Task: estimate the harmonic transition-state theory on RPBE//rev-vdW-DF2 result for the reaction Al(EtCp)I* → AlI* + (EtCp)* on Al-terminated NiAl(100) (remark: the barrier may be far too high, as the path may not begin at the reactant's lowest pose).
Answer: base-10 logarithm of the per-site reverse rate constant in s⁻¹ at 300 °C and unit coverages -1.1

Q: What does harmonic transition-state theory on RPBE//rev-vdW-DF2 give for the reaction SiCl4* → SiCl3* + Cl* on Ni-terminated δ-Ni2Si(100) (axes b < a < c) precovered with 15.3 Si per nm² (lateral cell area: 1.05 nm²)?
A: The base-10 logarithm of the per-site reverse rate constant in s⁻¹ at 300 °C and unit coverages is -0.1 and the common logarithm of the reaction probability per molecule striking the surface from the gas at 300 °C is -14.2.

Q: What does harmonic transition-state theory on rev-vdW-DF2 give for the elementary step O3* → O2* + O* on the Ru(10-15) surface precovered by 2.4 Me-amd nm⁻² (1.69 nm² cell, Me-amd: N,N'-dimethylacetamidinate) (remark: this method missed its lab check on clean surfaces' barriers; an adsorbed state may be short-lived; it may split as it lands; no saddle, as the path falls straight to the products; may be too fast, as any rise to the separated fragments isn't counted; a reactant or product has no intact minimum)?
A: The base-10 logarithm of the per-site reverse rate constant in s⁻¹ at 300 °C and unit coverages is -13.7.

Task: estimate the harmonic transition-state theory on RPBE//rev-vdW-DF2 result for the surface reaction CNH_ads → NH_ads + C_ads at the Al/Co-terminated (110) surface of CoAl.
Answer: base-10 logarithm of the per-site reverse rate constant in s⁻¹ at 300 °C and unit coverages 0.2

Task: estimate the harmonic transition-state theory on rev-vdW-DF2 result for Si3H8* ⟶ SiH3SiH2* + SiH3* on Co/Si-terminated CoSi(100) with an iPr-amd areal density of 1.3 per nm² (1.56 nm² cell, iPr-amd: N,N'-diisopropylacetamidinate) (remark: this method missed its lab check on clean surfaces' barriers).
Answer: base-10 logarithm of the per-site reverse rate constant in s⁻¹ at 300 °C and unit coverages 2.1 and log10 of the reactive sticking coefficient at 300 °C, neglecting site blocking by the layer 0.0

Task: estimate the harmonic transition-state theory on rev-vdW-DF2 result for the reaction Si3H8* → SiH3SiH2* + SiH3* on Si-terminated MnP-type RhSi(011) (axes b < a < c) precovered with 4.4 CH2CHCH2 per nm² (1.58 nm² cell) (remark: this method missed its lab check on clean surfaces' barriers; the layer rearranges into a higher form than its reference, and a lower one may exist; no saddle, and the path may rise further).
Answer: base-10 logarithm of the per-site reverse rate constant in s⁻¹ at 300 °C and unit coverages -17.6

Q: What does harmonic transition-state theory on r²SCAN+rVV10//rev-vdW-DF2 give for the reaction TiCp2* + H* → Ti(Cp)* + CpH* on Si-terminated TiSi(210) (axes b < c < a) (remark: the same calculation in rev-vdW-DF2 missed its lab check on barriers; the path may rise further; only an estimate, as no saddle converged)?
A: The base-10 logarithm of the per-site reverse rate constant in s⁻¹ at 300 °C and unit coverages is 1.8.

Task: estimate the harmonic transition-state theory on rev-vdW-DF2 result for the reaction RhO(MeCp)* → Rh(MeCp)* + O* on Rh(100) (remark: this method missed its lab check on barriers; a ligand is bound by another atom than usual; an adsorbate's ring lies on the surface, and has nearly left its metal).
Answer: base-10 logarithm of the per-site reverse rate constant in s⁻¹ at 300 °C and unit coverages 7.8

Task: estimate the harmonic transition-state theory on RPBE//rev-vdW-DF2 result for the reaction cyclo[C(CH3)CH2CH2CH2CH]* → cyclo[C(CH3)CH2CH2CHCH]* + H* on Al-terminated D023-ZrAl3(110).
Answer: base-10 logarithm of the per-site reverse rate constant in s⁻¹ at 300 °C and unit coverages 2.9 and common logarithm of the reaction probability per molecule striking the surface from the gas at 300 °C -15.3

Task: estimate the harmonic transition-state theory on optB88-vdW//rev-vdW-DF2 result for the reaction WOF4* + Si* → WOF3* + SiF* on Si-terminated tetragonal WSi2(112) precovered with 12.9 O per nm² (lateral cell area: 1.24 nm²) (remark: the same calculation in rev-vdW-DF2 missed its lab check on clean surfaces' barriers; the surface itself rearranges; the layer rearranges into a higher form than its reference, and a lower one may exist; the barrier may be too high, as the path starts above the reactants' lowest state; may include a further rebuilding of the surface).
Answer: base-10 logarithm of the per-site reverse rate constant in s⁻¹ at 300 °C and unit coverages -11.0

Q: What does harmonic transition-state theory on rev-vdW-DF2 give for the splitting of surface-bound SiH2I2 into surface-bound SiHI2 and one hydrogen adatom on the silicon/titanium-terminated (131) face of C54 TiSi2 (a-axis shortest, c-axis longest) (remark: this method missed its lab check on barriers; it probably has a faster way to split)?
A: The base-10 logarithm of the per-site reverse rate constant in s⁻¹ at 300 °C and unit coverages is 5.8 and the common logarithm of the reaction probability per molecule striking the surface from the gas at 300 °C is 0.0.

Q: What does harmonic transition-state theory on rev-vdW-DF2 give for Si2H6* + Cl* ⟶ SiH3SiH2* + HCl* on the mixed Ni-Si termination of NiSi(010) with axes b < a < c (remark: this method missed its lab check on barriers; the barrier may be far too high, as the path may not begin at the reactant's lowest pose)?
A: The base-10 logarithm of the per-site reverse rate constant in s⁻¹ at 300 °C and unit coverages is 9.6.

Task: estimate the harmonic transition-state theory on RPBE//rev-vdW-DF2 result for the reaction SiH3Cl* → SiH2Cl* + H* on Si-terminated NbSi2(10-12) precovered with 7.8 CH3 per nm² (lateral cell area: 1.53 nm²) (remark: the surface itself rearranges; the layer rearranges into a higher form than its reference, and a lower one may exist; may include a further rebuilding of the surface).
Answer: base-10 logarithm of the per-site reverse rate constant in s⁻¹ at 300 °C and unit coverages 8.5

Task: estimate the harmonic transition-state theory on rev-vdW-DF2 result for the reaction Pt(CH3)3(Cp)* → Pt(cyclo[CCHCHCHCH])(CH3)3* + H* on Pt(111) (remark: this method missed its lab check on barriers; an adsorbate's ring lies on the surface, and has nearly left its metal; a pose with a barely broken bond is lower; the barrier may be too low, as DFT didn't follow the whole path).
Answer: base-10 logarithm of the per-site reverse rate constant in s⁻¹ at 300 °C and unit coverages -5.4

Task: estimate the harmonic transition-state theory on optB88-vdW//rev-vdW-DF2 result for the surface reaction Si3H8* + Br* ⟶ SiH3SiH2SiH2* + HBr* over Si-terminated Mo3Si(110) with 7.4 nm⁻² of preadsorbed Br (lateral cell area: 1.35 nm²) (remark: the same calculation in rev-vdW-DF2 missed its lab check on clean surfaces' barriers; the barrier may be too high, as the path starts above the reactants' lowest state; the layer rearranges into a higher form than its reference, and a lower one may exist).
Answer: base-10 logarithm of the per-site reverse rate constant in s⁻¹ at 300 °C and unit coverages -5.3

Q: What does harmonic transition-state theory on optB88-vdW//rev-vdW-DF2 give for the reaction Ni(CH2CHCH2)* + H* → Ni* + CH3CHCH2* on Al-terminated Ni2Al3(10-11) (remark: the same calculation in rev-vdW-DF2 missed its lab check on barriers; the surface itself rearranges; the saddle is only one stage's, and another may be higher; a lower minimum than the products' lies just after the saddle; DFT didn't follow the whole path)?
A: The base-10 logarithm of the per-site reverse rate constant in s⁻¹ at 300 °C and unit coverages is 2.4.